DFT results

cubic NbKO₃, +2.25% biaxial strain in the (001) plane, other dimensions held | GW (G0W0@PBEsol) | calculated VBM–CBM gap 2.40 eV
cobalt silicide (Co₂Si) (Fm-3m, cubic), spins alternating (111) planes | PBE | magnetic moment 0.00 μ_B/atom
tantalum oxide (Ta₂O₅) (Cmmm, orthorhombic) | LDA (remark: doubtful: it includes the strain energy of another functional's geometry) | E_f -3.19 eV atom⁻¹ [lab value: Ta2O5 (β): formation enthalpy -489 kcal/mol (powder, 298.15 K, combustion bomb calorimetry)]
zinc selenide (ZnSe) (R3m, rhombohedral), +1.5% biaxial strain in the (0001) plane | PBEsol | harmonic mean of the directional hole effective masses 0.223 m_e | E(ε) − E(0) 3.726 meV/atom | average in-plane stress (σxx + σyy)/2 (tensile > 0) 1.873 GPa [lab value: unstrained ZnSe (F-43m): hole mass 0.6 m_e (density-of-states)]
iron cobalt fluoride (FeCoF₄) (Cmmm, orthorhombic), -2.4% uniaxial strain along [010] | vdW-DF-C09 | maximum site-projected spin moment 3.723 μB
cobalt platinum silicide (Co₃PtSi₄) (R3, rhombohedral) | PET-OMat-S (machine-learned potential) | cell volume per atom 11.8 Å3/atom
Co₂PtNi intermetallic (P4/mmm, tetragonal) | RPBE | magnetic moment 1.20 μ_B/atom
β-Si₃N₄ (P6₃/m, hexagonal), +2% biaxial strain in the (11-20) plane | PBEsol | harmonic mean of the directional hole effective masses 0.992 m_e | average in-plane stress (σxx + σyy)/2 (tensile > 0) 8.970 GPa